Calculated properties

Q: What does HSE06 hybrid DFT give for SrFe2(P2O7)2 (space group #2)?
A: The calculated E_gap is 3.93 eV.

Task: estimate the HSE06 hybrid DFT result for Sc2CrH6 (space group #225).
Answer: calculated E_gap 1.43 eV

Task: estimate the HSE06 hybrid DFT result for Ca3PtSn3Ge2 (space group #189).
Answer: calculated E_gap 0.00 eV

Q: What does HSE06 hybrid DFT give for MgSnMoO6 (space group #102)?
A: The calculated E_gap is 2.50 eV.

Task: estimate the HSE06 hybrid DFT result for Na6SnI8 (space group #225).
Answer: calculated E_gap 3.37 eV

Task: estimate the HSE06 hybrid DFT result for C16H14OS (space group #7).
Answer: calculated E_gap 4.27 eV

Task: estimate the HSE06 hybrid DFT result for V3O5F (space group #6).
Answer: calculated E_gap 0.90 eV

Q: What does HSE06 hybrid DFT give for Cs4CePm3S8 (space group #166) (remark: 4f levels left out)?
A: The calculated E_gap is 2.72 eV.

Task: estimate the r2SCAN+U result for MgMn8Si10O30 (space group #1).
Answer: calculated E_gap 0.40 eV

Task: estimate the HSE06 hybrid DFT result for BiScO3 (space group #62).
Answer: calculated E_gap 4.02 eV

Q: What does HSE06 hybrid DFT give for Cs4Sb2O5 (space group Cm)?
A: The calculated E_gap is 3.80 eV.

Task: estimate the HSE06 hybrid DFT result for FeCuSb (space group #12).
Answer: calculated E_gap 0.00 eV

Q: What does HSE06 hybrid DFT give for FeAu2CrS4 (space group #164)?
A: The calculated E_gap is 1.36 eV.

Q: What does HSE06 hybrid DFT give for AlTi2O5 (space group #63)?
A: The calculated E_gap is 0.53 eV.

Q: What does GW (G0W0 from r2SCAN) give for Ba2MgSi2O7 (space group P-421m)?
A: The calculated E_gap is 7.51 eV.
When Ba2MgSi2O7 (phase not stated) is measured, the band gap is 7.44 eV (approximate, host of Eu-doped phosphor, photoluminescence excitation).

Task: estimate the HSE06 hybrid DFT result for TiSnSe4 (space group #10).
Answer: calculated E_gap 0.00 eV

Q: What does GW (G0W0 from r2SCAN) give for Zn4P6N12S (space group #217)?
A: The calculated E_gap is 6.26 eV.

Q: What does HSE06 hybrid DFT give for LaScNi2P2 (space group #164)?
A: The calculated E_gap is 0.00 eV.

Q: What does HSE06 hybrid DFT give for Ru2Si (space group C2/m)?
A: The calculated E_gap is 0.00 eV.

Q: What does HSE06 hybrid DFT give for CaMn2PuO6 (space group #146)?
A: The calculated E_gap is 0.00 eV.

Q: What does r2SCAN meta-GGA give for Na4In3RuO8 (space group #166)?
A: The calculated E_gap is 0.36 eV.

Q: What does HSE06 hybrid DFT give for ordered Cs0.5K0.5VCl4 (space group #148)?
A: The calculated E_gap is 3.60 eV.

Task: estimate the HSE06 hybrid DFT result for CaCoF5 (space group #12).
Answer: calculated E_gap 4.52 eV

Q: What does HSE06 hybrid DFT give for MgCrF5 (space group #71)?
A: The calculated E_gap is 5.54 eV.

Q: What does HSE06 hybrid DFT give for Gd4N2S3 (space group C2/m)?
A: The calculated E_gap is 2.22 eV.

Q: What does HSE06 hybrid DFT give for Rb2GaVF6 (space group #166)?
A: The calculated E_gap is 3.64 eV.

Q: What does HSE06 hybrid DFT give for CsBe2AcF8 (space group #148)?
A: The calculated E_gap is 8.62 eV.

Task: estimate the r2SCAN meta-GGA result for MnSc2HfS6 (space group #146).
Answer: calculated E_gap 1.64 eV

Task: estimate the HSE06 hybrid DFT result for Sc2CO (space group C2/c).
Answer: calculated E_gap 0.23 eV

Q: What does HSE06 hybrid DFT give for LiTl2MoF6 (space group #225)?
A: The calculated E_gap is 3.46 eV.

Task: estimate the r2SCAN+rVV10 result for Na3Nd2DyTe6 (space group #12) (remark: 4f levels left out).
Answer: calculated E_gap 1.39 eV

Q: What does HSE06 hybrid DFT give for LiPa5Se8 (space group #82)?
A: The calculated E_gap is 0.00 eV.